First-principles data

r²SCAN gives beta-NaS (under 2 GPa) a calculated minimum direct band gap of 1.605 eV.

GGA-PBEsol gives Ba₂MnNiO₆ [P4/mmm] (uniaxial strain ∥ [110]: +1%) a magnetic moment per atom of 0.40 μ_B/atom.